Calculated properties

| formula | case | functional | remark | largest barrier from a minimum on the path itself [eV] |
|---|---|---|---|---|
| Ru(0001) (clean surface) | reaction C3H8ClSi* + H2O → SiMe3Cl + OH* at a full inhibitor layer of chlorotrimethylsilane (bound by SiMe3Cl → SiC3H8Cl* + ½ H2; 1.9 per nm²), in-plane cell area 1.57 nm² | optB88-vdW//r2SCAN+rVV10 | r2SCAN+rVV10 missed its lab check on layers' densities and losses; a barrierless path may exist; other bonds change too; some of the layer's molecules broke further as it was packed; the reference surface relaxed to a lower form; the surface rearranged as it relaxed | 0.56 |